First-principles data

C<sub>2</sub>H<sub>5</sub>* decomposition to CH<sub>3</sub>* + CH<sub>2</sub>* on an Al-terminated γ-TiAl(110) slab was studied in harmonic transition-state theory on RPBE//rev-vdW-DF2, where its log10(k<sub>1</sub>/s⁻¹), forward step, T = 200 °C equals -2.6, its log10(k<sub>1</sub>/s⁻¹), forward step, T = 300 °C equals 0.1 and its log10(k<sub>1</sub>/s⁻¹), forward step, T = 400 °C equals 1.9.
Within harmonic transition-state theory on rev-vdW-DF2, MoO<sub>2</sub>F<sub>2</sub>* + Si(CH<sub>3</sub>)<sub>3</sub>* → MoO<sub>2</sub>F* + SiF(CH<sub>3</sub>)<sub>3</sub>* on Mo(110) (remark: this method missed its lab check on barriers; a lower minimum lies just before the saddle; only an estimate, as no saddle converged; further bonds break past the saddle) is found to have a log10 of the forward reaction rate per site in s⁻¹ at unit coverages and 200 °C of -2.5, a log10 of the forward reaction rate per site in s⁻¹ at unit coverages and 300 °C of 0.4 and a log10 of the forward reaction rate per site in s⁻¹ at unit coverages and 400 °C of 2.4.
Within harmonic transition-state theory on r2SCAN+rVV10//rev-vdW-DF2, the reaction TiBr4* → TiBr3* + Br* on Al-terminated Al3Ti(110) (remark: the same calculation in rev-vdW-DF2 missed its lab check on barriers; may include the slab's own magnetism; the program warned about an electronic state; no saddle was found on the path) is found to have a log10(k<sub>1</sub>/s⁻¹), forward step, T = 200 °C of 11.2, a log10(k<sub>1</sub>/s⁻¹), forward step, T = 300 °C of 11.8, a log10(k<sub>1</sub>/s⁻¹), forward step, T = 400 °C of 12.1 and a log₁₀(k_−1/s⁻¹), reverse step, per site with θ = 1 for each reacting adsorbate, T = 300 °C of 12.0.
Within harmonic transition-state theory on r2SCAN+rVV10//rev-vdW-DF2, CH<sub>2</sub>CCH<sub>2</sub>* + O* → CH<sub>2</sub>CCH* + OH* on Ir(111) (remark: the same calculation in rev-vdW-DF2 missed its lab check on barriers) is found to have a log10 of the forward reaction rate per site in s⁻¹ at unit coverages and 200 °C of -1.5, a log10 of the forward reaction rate per site in s⁻¹ at unit coverages and 300 °C of 1.1, a log10 of the forward reaction rate per site in s⁻¹ at unit coverages and 400 °C of 2.9 and a log₁₀(k_−1/s⁻¹), reverse step, per site with θ = 1 for each reacting adsorbate, T = 300 °C of 1.8.
the reaction NH3* → NH2* + H* on Ru(0001) precovered with 1.3 dmpd per nm² (1.59 nm² cell, dmpd: 2,4-dimethylpentadienyl) was studied in harmonic transition-state theory on r2SCAN+rVV10//rev-vdW-DF2 (remark: the same calculation in rev-vdW-DF2 missed its lab check on clean surfaces' barriers), where its log10(k<sub>1</sub>/s⁻¹), forward step, T = 200 °C equals 3.1, its log10(k<sub>1</sub>/s⁻¹), forward step, T = 300 °C equals 4.8, its log10(k<sub>1</sub>/s⁻¹), forward step, T = 400 °C equals 6.0 and its log₁₀(k_−1/s⁻¹), reverse step, per site with θ = 1 for each reacting adsorbate, T = 300 °C equals 1.1.
Within harmonic transition-state theory on rev-vdW-DF2, CH<sub>3</sub>OH* + Cl* → CH<sub>3</sub>O* + HCl* on Co(0001) (remark: this method missed its lab check on barriers) is found to have a log10 of the forward reaction rate per site in s⁻¹ at unit coverages and 200 °C of 1.5, a log10 of the forward reaction rate per site in s⁻¹ at unit coverages and 300 °C of 3.6, a log10 of the forward reaction rate per site in s⁻¹ at unit coverages and 400 °C of 5.0 and a log₁₀(k_−1/s⁻¹), reverse step, per site with θ = 1 for each reacting adsorbate, T = 300 °C of 10.7.
Within harmonic transition-state theory on optB88-vdW//rev-vdW-DF2, H<sub>2</sub>O(a) + Cl(a) → HCl(a) + OH(a) on tetragonal WSi<sub>2</sub>(112) (Si-terminated) (remark: the same calculation in rev-vdW-DF2 missed its lab check on barriers; a lower minimum lies just before the saddle) is found to have a log10 of the forward reaction rate per site in s⁻¹ at unit coverages and 200 °C of 10.4, a log10 of the forward reaction rate per site in s⁻¹ at unit coverages and 300 °C of 10.6 and a log10 of the forward reaction rate per site in s⁻¹ at unit coverages and 400 °C of 10.8.
the reaction C2H6* → 2 CH3* on Al/Co-terminated CoAl(110) was studied in harmonic transition-state theory on rev-vdW-DF2 (remark: this method missed its lab check on barriers; only an estimate, as no saddle converged), where its log10(k<sub>1</sub>/s⁻¹), forward step, T = 200 °C equals -11.6, its log10(k<sub>1</sub>/s⁻¹), forward step, T = 300 °C equals -7.6, its log10(k<sub>1</sub>/s⁻¹), forward step, T = 400 °C equals -4.8, its log₁₀(k_−1/s⁻¹), reverse step, per site with θ = 1 for each reacting adsorbate, T = 300 °C equals -8.5 and its log10 γ at 300 °C, γ = reaction probability per gas-surface collision equals -19.8.
Within harmonic transition-state theory on rev-vdW-DF2, the reaction MoI* + H* → Mo* + HI* on Si-terminated hexagonal MoSi2(10-11) (remark: this method missed its lab check on barriers) is found to have a log10 of the forward reaction rate per site in s⁻¹ at unit coverages and 200 °C of -11.5, a log10 of the forward reaction rate per site in s⁻¹ at unit coverages and 300 °C of -7.0, a log10 of the forward reaction rate per site in s⁻¹ at unit coverages and 400 °C of -3.8 and a log₁₀(k_−1/s⁻¹), reverse step, per site with θ = 1 for each reacting adsorbate, T = 300 °C of 11.7.
the dissociation of Al(CH<sub>3</sub>CH(CH<sub>2</sub>)CH<sub>3</sub>)3Br* into Al(CH<sub>3</sub>CH(CH<sub>2</sub>)CH<sub>3</sub>)2Br* and CH<sub>3</sub>CH(CH<sub>2</sub>)CH<sub>3</sub>* on Al/Sc-terminated Al<sub>3</sub>Sc(111) was studied in harmonic transition-state theory on optB88-vdW//rev-vdW-DF2 (remark: the same calculation in rev-vdW-DF2 missed its lab check on barriers), where its log10(k<sub>1</sub>/s⁻¹), forward step, T = 200 °C equals 5.6, its log10(k<sub>1</sub>/s⁻¹), forward step, T = 300 °C equals 6.8, its log10(k<sub>1</sub>/s⁻¹), forward step, T = 400 °C equals 7.7 and its log₁₀(k_−1/s⁻¹), reverse step, per site with θ = 1 for each reacting adsorbate, T = 300 °C equals 2.6.
Within harmonic transition-state theory on r2SCAN+rVV10//rev-vdW-DF2, H atom transfer from adsorbed HCHO to the Si-terminated NbSi<sub>2</sub>(10-12) surface, leaving HCO* (remark: the same calculation in rev-vdW-DF2 missed its lab check on barriers; the surface itself rearranges) is found to have a log10(k<sub>1</sub>/s⁻¹), forward step, T = 200 °C of 1.8, a log10(k<sub>1</sub>/s⁻¹), forward step, T = 300 °C of 3.8, a log10(k<sub>1</sub>/s⁻¹), forward step, T = 400 °C of 5.2, a log₁₀(k_−1/s⁻¹), reverse step, per site with θ = 1 for each reacting adsorbate, T = 300 °C of 4.9 and a log10 γ at 300 °C, γ = reaction probability per gas-surface collision of 0.0.
fluorine transfer from adsorbed Al(N(CH<sub>3</sub>)<sub>2</sub>)F to the Al-terminated Al<sub>3</sub>Ta(110) surface leaving adsorbed Al(N(CH<sub>3</sub>)<sub>2</sub>) was studied in harmonic transition-state theory on optB88-vdW//rev-vdW-DF2 (remark: the same calculation in rev-vdW-DF2 missed its lab check on barriers), where its log10(k<sub>1</sub>/s⁻¹), forward step, T = 200 °C equals 3.2, its log10(k<sub>1</sub>/s⁻¹), forward step, T = 300 °C equals 4.8, its log10(k<sub>1</sub>/s⁻¹), forward step, T = 400 °C equals 5.9 and its log₁₀(k_−1/s⁻¹), reverse step, per site with θ = 1 for each reacting adsorbate, T = 300 °C equals 12.1.